{"formula": "V3C2", "sg": "R-3c", "case": "(0001) surface, 6.8 Å film", "xc": "DFT-PBEsol", "mean density of states in a window of roughly ±0.2 eV centred on EF [states/eV per atom]": 0.572, "spin polarization around the Fermi energy [%]": 23.27, "maximum site-projected spin moment [μ_B]": 0.804}
{"formula": "Heusler FeCo2Ge", "sg": "Fm-3m, cubic", "xc": "DFT-r2SCAN", "maximum site-projected spin moment [μ_B]": 3.103}
{"formula": "RbSr2TaO5 (010) surface", "sg": "Immm, orthorhombic", "case": "6.2-Å-thick slab", "xc": "DFT-r2SCAN", "VBM depth below vacuum [eV]": 4.87}
{"formula": "Pb2HgS2I2 (010) surface", "sg": "C2/m, monoclinic", "case": "11.1-Å-thick slab", "xc": "PET-MAD-S 1.6+D3(BJ) (machine-learned potential)", "surface energy σ [J m-2]": 0.35}